Calculated properties

- TiW [Cmmm], (011) facet: r²SCAN E$_{vac}$ − E$_{F}$ 3.60 eV